First-principles data

formula, symmetry, system, functional, result
calcium zinc chloride CaZnCl4, P2/m, -, PBE+D3(BJ), bulk modulus B 21 GPa
TiAg, P4/nmm, on the lattice of TiCu, EAM (force field), lowest ω_opt(Γ) (< 0 if imaginary) 174.0 cm⁻¹